DFT results

CaCuMg6O8 (P4/mmm, tetragonal) / r²SCAN / net magnetic moment μ: 0.00 μ_B/atom
Sr12Mn6O23 (P-1) / r2SCAN+U / net magnetic moment μ: 0.15 μ_B/atom